We ran PBE on a neutral Fe vacancy (next to 4 Al and 4 Fe) in Fe3Al (space group Fm-3m) (32-atom cell) and found that its density of states within about 0.4 eV of the Fermi level is 0.947 states/eV per atom, its spin polarisation near the Fermi level is -32.59 %, its net spin moment of the cell is 46.19 μB and its largest spin moment on one atom is 2.429 μB.
We ran r²SCAN on a Cl_Se center (6-fold site) in a sheet of Bi3Se4 (1/16 substitution) (remark: doubtful) and found that its density of states within about 0.4 eV of the Fermi level is 0.251 states/eV per atom.
When a V_Ta^{0} center in orthorhombic TiTaC2 (space group Pmm2) (simulation box of 32 atoms) is calculated with PBE (remark: doubtful), the density of states within about 0.4 eV of the Fermi level is 0.488 states/eV per atom.
When an O_C center in WC-type tantalum(IV) carbide (1/18 substitution) is calculated with PBEsol, the density of states within about 0.4 eV of the Fermi level is 0.691 states/eV per atom.
We ran PBE on cubic HfMoCo4 (space group F-43m) and found that its density of states within about 0.4 eV of the Fermi level is 1.601 states/eV per atom.
When tetragonal LaNiBN (space group P4/nmm) is calculated with PBE, the density of states within about 0.4 eV of the Fermi level is 0.428 states/eV per atom.
When a Cu_Al^{0} center (next to 8 Al and 4 Cu) in orthorhombic Al2Cu (space group Pmmm) (simulation box of 36 atoms) is calculated with r²SCAN+D4, the density of states within about 0.4 eV of the Fermi level is 0.310 states/eV per atom.
We ran PBEsol on an O_C center in rock-salt columbium carbide (space group Fm-3m) (1/16 substitution) and found that its density of states within about 0.4 eV of the Fermi level is 0.339 states/eV per atom.
We ran PBE on TiHfCN (space group R3m) and found that its density of states within about 0.4 eV of the Fermi level is 0.300 states/eV per atom.
We ran PBE on a Cd_Al center (3-fold site) in trigonal Ga2AlN2P (space group P3m1) (1/6 substitution) and found that its density of states within about 0.4 eV of the Fermi level is 0.062 states/eV per atom.
We ran AM05 on Au substituting for Pt (site 3 of 3) in Ru5Pt3 (space group Pmm2) (8.33% Au) and found that its density of states within about 0.4 eV of the Fermi level is 1.189 states/eV per atom.
When Ti2ZrSSe5 (space group P3m1) is calculated with LDA, the density of states within about 0.4 eV of the Fermi level is 0.275 states/eV per atom.